Computed values

Ni4CrGeO8 in F-43m
functional: PBE+U
magnetic moment per atom: 0.4 Bohr magnetons per atom

KMgCrF6 in Imma, orthorhombic
functional: PBE+U
magnetic moment per atom: 0.3 Bohr magnetons per atom

LaFeO3 in R-3c, started as R3c
functional: DFT-PBE
magnetic moment per atom: 0.6 Bohr magnetons per atom
observed: LaFeO3 (orthorhombic perovskite, Pnma): saturation moment per atom 0.0088 μB (single crystal, in a saturating field, weak ferromagnetic moment of canted antiferromagnet, bulk)

FeCo2Ni in P4/mmm, -2% uniaxial strain along [100]
functional: RPBE
magnetic moment per atom: 1.6 Bohr magnetons per atom

MnCoF4 in Cmm2, -0.8% uniaxial strain along [010]
functional: DFT-PBE
magnetic moment per atom: 0.0 Bohr magnetons per atom

SrTi2ZrO6 in P4/mmm, tetragonal, under an applied pressure of 4 GPa
functional: DFT-PBE
remark: doubtful
magnetic moment per atom: 0.0 Bohr magnetons per atom

CrVCN in P4/mmm, tetragonal
functional: LAK
remark: doubtful
magnetic moment per atom: 0.5 Bohr magnetons per atom

Sr2NiGe3 in Pnnm
functional: DFT-PBE
magnetic moment per atom: 0.0 Bohr magnetons per atom